amorphous HfO2 with 6.7 OH groups/nm², surface Hf atom (bonded to 6 O, and to O of the adsorbate; 3.3 Å below the adsorbate-free surface's top heavy atom; one of 2 alike) beside intact adsorbed hexafluoroacetylacetone (enol), adsorbed at an areal density of 0.84/nm²
functional: HSE06 ΔSCF on r2SCAN+rVV10 geometries
remark: its lab check passed, but had no case like this; one small patch, and a learned potential made the glass; its calibration, in a metal, may not carry over; at best metastable, as a reacted form is lower; a bond of the surface opens; less sure for a transition metal in a compound
Hf 4f7/2 BE (vs. E_vac of the adsorbate-free surface, one-point calibration to experiment): 21.03 eV